crystal  symmetry  case  theory  remark  CBM effective mass [m_0]  measured
monoclinic BiLiCl4  C2/m, No. 12  -  PBE+D3(BJ)  -  0.78  -
GaAl7N8  Cm  -  PBEsol  -  0.29  -
monoclinic Al3Ga2InP6  Cm, No. 8  +1.6% uniaxial strain along [001]  PBEsol+D3  -  0.33  -
hexagonal B3N2P  P-6m2, No. 187  -  LAK  doubtful: the gap is so narrow that the bands may be inverted  0.09  -
β-Si3N4  P63/m  -0.75% biaxial strain in the (10-10) plane  GFN1-xTB (tight binding)  -  1.24  Si3N4 (amorphous): electron mass = 0.5 m_e (film, approximate value)
SnSi4C5  R3m  -  PBE  -  0.39  -
monoclinic ordered Sc0.25Ga0.5Al0.25N  Pm, No. 6  -  LDA  -  0.28  -
LiGaS2  P3m1  -  LDA  -  0.18  -
rhombohedral MoSnLi2O6  R-3, No. 148  -  PBE  -  1.09  -
trigonal Zn2MgO3  P3m1, No. 156  +3% biaxial strain in the (0001) plane  PBE  -  0.21  -
HfTiV2O8  Cm  -  PBE  doubtful: the gap is so narrow that the bands may be inverted  1.68  -
InGa2AlAs4  Pm  +2.4% uniaxial strain along [010], other dimensions held  PBEsol  doubtful: the gap is so narrow that the bands may be inverted  0.03  -
Al4Te2SeS  P3m1  on the lattice of Ga4Te2SeS  PBE+D3(BJ)  -  0.40  -
wurtz-stannite Cu2MgSiSe4  -  -3% uniaxial strain along [100]  revTPSS  -  0.15  -
monoclinic AlY2BN4  Pm, No. 6  -  PBE  -  0.54  -
rhombohedral BiSb3Se3Te3  R3m, No. 160  -  PBE+D3(BJ)  doubtful: the gap is so narrow that the bands may be inverted  0.10  -
CdZn5S3Se3  Cm  -  PBE  -  0.13  -
rhombohedral Ga3PO7  R3m, No. 160  -  PBE  -  0.33  -
orthorhombic AlInBN3  Cmcm, No. 63  -  rev-vdW-DF2  -  0.31  -
orthorhombic CaH2  -  -0.8% biaxial strain in the (010) plane  PBE  doubtful: the result may have an error that comes from the set-up or the analysis  0.75  -
antifluorite Li2S  Fm-3m  -  r²SCAN+D3(BJ)  -  0.39  -
trigonal ordered MoS0.25Se1.75  P3m1, No. 156  +2% biaxial strain in the (0001) plane  GFN1-xTB (tight binding)  -  0.76  -
monoclinic ordered In0.25Ga0.375Al0.375N  Cm, No. 8  +1% uniaxial strain along [001]  PBE  doubtful: the differences between the cells may be largely numerical noise or rounding  0.17  -
6H-SiC  -  -1% biaxial strain in the (10-10) plane  PBE  -  0.49  unstrained SiC (6H, P63mc): electron mass = 0.61 m_e
InSbSe3  -  two-dimensional crystal  PBE  -  0.15  -
orthorhombic Rb2Se5  P212121, No. 19  -  PBE  doubtful: the k-points may have missed a band edge, or a crossing of bands  1.05  -
CdGeO2  P4mm  at 1 GPa  rev-vdW-DF2  doubtful: it relaxed to a cell whose proportions differ from the given one's by over 8%  0.53  -
SnGeSi2O8  Pmmm  -  PBEsol  -  0.30  -
wurtzite-derived ZnSiN2  -  -  r²SCAN  -  0.34  -
orthorhombic ordered Ba0.5Sr0.5TiO3  Imm2, No. 44  +1.2% biaxial strain in the (010) plane  PBE  -  0.82  -
BiSbSeTe2  -  sheet  LDA  -  0.09  -
Sr2ZrTiO6  Pmm2  -  r²SCAN  -  1.91  -